DFT results

* an As dangling bond (backed by one As, one Ga and one In) near the interface of Al2O3 on As-terminated In0.5Ga0.5As(001), 1.3 Å into the In0.5Ga0.5As from interface 1, the upper As-terminated (001) face of In0.5Ga0.5As against Al2O3, total charge +1, reaction: As-H + H on an anion → bare As + H2: r²SCAN + transition-state theory with a kT/h prefactor (remark: one path at one site in one model; the reactants have a lower arrangement; a lower spin state wasn't relaxed; not checked against measurements) lg(kf/s⁻¹), ZPE-corrected, at 125 °C 6.0, lg(kf/s⁻¹), ZPE-corrected, at 400 °C 9.0
* ordinary bond between two Si atoms near the boundary between SiO2 and Si0.75Ge0.25(001) epitaxially strained to Si, 1.6 Å into the Si0.75Ge0.25 from interface 1, total charge 0, reaction: Si-Si + HF → Si-F + H-Si: r²SCAN+rVV10 + transition-state theory with a kT/h prefactor (remark: one path at one site in one model; not checked against measurements) lg(kf/s⁻¹), ZPE-corrected, at 125 °C -9.9, lg(kf/s⁻¹), ZPE-corrected, at 400 °C -0.4
* an N dangling bond (backed by two Si) near the interface of nitrided SiO2 on Si(110), 0.3 Å into the amorphous SiO2 from interface 2, total charge +1, reaction: N-H + H in a bond of the channel → bare N + H2: HISS + transition-state theory with a kT/h prefactor (remark: one path at one site in one model; a route with other bond changes is lower; not checked against measurements) lg(kf/s⁻¹), ZPE-corrected, at 125 °C -19.6, lg(kf/s⁻¹), ZPE-corrected, at 400 °C -6.1
* unsaturated bond on a Si atom bonded to three N atoms, close to the interface of Si3N4 on the polar faces of GaN, 1.0 Å into the amorphous Si3N4 from interface 2, the N face, (000-1), of GaN against Si3N4, total charge 0, reaction: Si-H + H′2 → Si-H′ + HH′: r²SCAN+rVV10 + transition-state theory with a kT/h prefactor (remark: one path at one site in one model; not checked against measurements) lg(kf/s⁻¹), ZPE-corrected, at 125 °C -8.2, lg(kf/s⁻¹), ZPE-corrected, at 400 °C 0.6, log10(k_rev/s⁻¹) with zero-point energy correction at 125 °C -17.9, log10(k_rev/s⁻¹) with zero-point energy correction at 400 °C -5.1
* missing O atom near the interface of amorphous SiO2 with amorphous InGaZnO4, 0.3 Å into the amorphous SiO2 from interface 1, total charge 0, reaction: the O vacancy + H2 → 2 H on its cations: HSE06 + transition-state theory with a kT/h prefactor (remark: one path at one site in one model; may include a change elsewhere in the stack; not checked against measurements) lg(kf/s⁻¹), ZPE-corrected, at 125 °C -1.9, lg(kf/s⁻¹), ZPE-corrected, at 400 °C 4.4, log10(k_rev/s⁻¹) with zero-point energy correction at 125 °C -15.0, log10(k_rev/s⁻¹) with zero-point energy correction at 400 °C -3.4
* missing O atom near the interface of amorphous HfO2 with amorphous InGaZnO4, 1.5 Å into the amorphous HfO2 from interface 2, total charge +2, reaction: among the atoms of H in the O vacancy + H on a nearby anion, a step that breaks Hf-O, Hf-O, Hf-O and O-H and forms Hf-O, Hf-O and O-H: r²SCAN + transition-state theory with a kT/h prefactor (remark: one path at one site in one model; a more direct path may be much lower; not checked against measurements) lg(kf/s⁻¹), ZPE-corrected, at 125 °C -3.1, lg(kf/s⁻¹), ZPE-corrected, at 400 °C 3.7, log10(k_rev/s⁻¹) with zero-point energy correction at 125 °C -2.6, log10(k_rev/s⁻¹) with zero-point energy correction at 400 °C 4.0
* Si dangling bond with two Si and one O back bonds near the Si(001)/HfSiO4 interface, 0.7 Å into the Si from interface 1, the upper (001) face of Si against HfSiO4, total charge 0, reaction: Si• + H2 → Si-H + H: RPBE + transition-state theory with a kT/h prefactor (remark: one path at one site in one model; the released atom ends up bonded, not free; the same calculation in HSE06 missed its lab check) lg(kf/s⁻¹), ZPE-corrected, at 125 °C 7.7, lg(kf/s⁻¹), ZPE-corrected, at 400 °C 10.0
* interface-adjacent O vacancy in the SiO2/4H-SiC(11-20) heterostructure, 0.0 Å into the amorphous SiO2 from interface 1, total charge 0, reaction: Si-Si + H2 → Si-H + H-Si: HSE06 + transition-state theory with a kT/h prefactor (remark: one path at one site in one model; may include a change elsewhere in the stack; the reactants have a lower arrangement; not checked against measurements) lg(kf/s⁻¹), ZPE-corrected, at 125 °C -10.5, lg(kf/s⁻¹), ZPE-corrected, at 400 °C -0.7
* Si dangling bond (back-bonded to two Ge and one Si) near the HfO2/SiO2/Si0.75Ge0.25(001) interface with Si0.75Ge0.25 strained to Si, 0.6 Å into the Si0.75Ge0.25 from interface 4, the lower (001) face of Si0.75Ge0.25 against SiO2, total charge 0, reaction: Si• + NH3 → Si-NH2 + H: r²SCAN+rVV10 + transition-state theory with a kT/h prefactor (remark: one path at one site in one model; the bonds that change differ from those named; the released atom ends up bonded, not free; not checked against measurements) lg(kf/s⁻¹), ZPE-corrected, at 125 °C 0.2, lg(kf/s⁻¹), ZPE-corrected, at 400 °C 5.6, log10(k_rev/s⁻¹) with zero-point energy correction at 125 °C 8.2, log10(k_rev/s⁻¹) with zero-point energy correction at 400 °C 10.4
* an O vacancy near the interface of amorphous Al2O3 on amorphous InGa3Zn2O8, 2.6 Å into the amorphous InGa3Zn2O8 from interface 1, total charge +2, reaction: H in the O vacancy + H on a nearby anion → the vacancy + H2: HSE06 + transition-state theory with a kT/h prefactor (remark: one path at one site in one model; may include a change elsewhere in the stack; not checked against measurements) lg(kf/s⁻¹), ZPE-corrected, at 125 °C 3.9, lg(kf/s⁻¹), ZPE-corrected, at 400 °C 7.8
* Si3≡Si• dangling bond near the Si2N2O/Si(001) interface, 1.0 Å into the Si from interface 2, total charge 0, reaction: Si-H + H′2 → Si-H′ + HH′: r²SCAN + transition-state theory with a kT/h prefactor (remark: one path at one site in one model; the same calculation in HSE06 missed its lab check) lg(kf/s⁻¹), ZPE-corrected, at 125 °C -10.4, lg(kf/s⁻¹), ZPE-corrected, at 400 °C -0.7, log10(k_rev/s⁻¹) with zero-point energy correction at 125 °C -10.4, log10(k_rev/s⁻¹) with zero-point energy correction at 400 °C -0.6
* near-interface Ge dangling-bond defect backed by one Ge and two Si at SiO2 on relaxed Si0.5Ge0.5(001), 0.9 Å into the Si0.5Ge0.5 from interface 1, total charge 0, reaction: Ge• + H2O → Ge-OH + H: r²SCAN+rVV10 + transition-state theory with a kT/h prefactor (remark: one path at one site in one model; the released atom ends up bonded, not free; not checked against measurements) lg(kf/s⁻¹), ZPE-corrected, at 125 °C 4.1, lg(kf/s⁻¹), ZPE-corrected, at 400 °C 7.9
* nitrogen vacancy (V_N) in the vicinity of the Al2O3/Al0.25Ga0.75N(0001) interface, 6.1 Å into the Al0.25Ga0.75N from interface 2, the N face, (000-1), of Al0.25Ga0.75N against Al2O3, total charge +2, reaction: H in the N vacancy → the vacancy + H on a nearby anion: r²SCAN + transition-state theory with a kT/h prefactor (remark: one path at one site in one model; not checked against measurements) lg(kf/s⁻¹), ZPE-corrected, at 125 °C -15.5, lg(kf/s⁻¹), ZPE-corrected, at 400 °C -3.7
* O vacancy near the amorphous-Al2O3/bixbyite-In2O3(001) interface, 2.4 Å into the bixbyite In2O3 from interface 1, total charge 0, reaction: the O vacancy + H2 → 2 H on its cations: r²SCAN+rVV10 + transition-state theory with a kT/h prefactor (remark: one path at one site in one model; not checked against measurements) lg(kf/s⁻¹), ZPE-corrected, at 125 °C 10.0, lg(kf/s⁻¹), ZPE-corrected, at 400 °C 11.4
* Ga DB (As_2O back-bonded) near Al2O3/GaAs(001) with Ga termination, 0.8 Å into the GaAs from interface 1, the upper cation-terminated (001) face of GaAs against Al2O3, total charge 0, reaction: Ga-H → bare Ga + H in a nearby bond: r²SCAN + transition-state theory with a kT/h prefactor (remark: one path at one site in one model; the bonds that change differ from those named; a higher saddle may be missing; not checked against measurements) lg(kf/s⁻¹), ZPE-corrected, at 125 °C -13.9, lg(kf/s⁻¹), ZPE-corrected, at 400 °C -2.7, log10(k_rev/s⁻¹) with zero-point energy correction at 125 °C 4.6, log10(k_rev/s⁻¹) with zero-point energy correction at 400 °C 8.2
* Al DB with three N back bonds near the Si3N4/Al0.25Ga0.75N interfaces on the polar faces, 0.7 Å into the Al0.25Ga0.75N from interface 1, the metal face, (0001), of Al0.25Ga0.75N against Si3N4, total charge +1, reaction: Al-H + H on an anion → bare Al + H2: r²SCAN + transition-state theory with a kT/h prefactor (remark: one path at one site in one model; not checked against measurements) lg(kf/s⁻¹), ZPE-corrected, at 125 °C 0.6, lg(kf/s⁻¹), ZPE-corrected, at 400 °C 5.9, log10(k_rev/s⁻¹) with zero-point energy correction at 125 °C 10.7, log10(k_rev/s⁻¹) with zero-point energy correction at 400 °C 11.9
* vacant oxygen site near the boundary between amorphous Al2O3 and the (-201) face of β-phase Ga2O3, 1.0 Å into the amorphous Al2O3 from interface 2, total charge +1, reaction: H in the O vacancy → the vacancy + H on a nearby anion: HSE06 + transition-state theory with a kT/h prefactor (remark: one path at one site in one model; not checked against measurements) lg(kf/s⁻¹), ZPE-corrected, at 125 °C -24.0, lg(kf/s⁻¹), ZPE-corrected, at 400 °C -8.7
* O vacancy near the SiO2/GaN interface, polar faces of GaN, 1.2 Å into the amorphous SiO2 from interface 1, the Ga face, (0001), of GaN against SiO2, total charge +1, reaction: H in the O vacancy → the vacancy + H on a nearby anion: r²SCAN + transition-state theory with a kT/h prefactor (remark: one path at one site in one model; not checked against measurements) lg(kf/s⁻¹), ZPE-corrected, at 125 °C -16.7, lg(kf/s⁻¹), ZPE-corrected, at 400 °C -4.4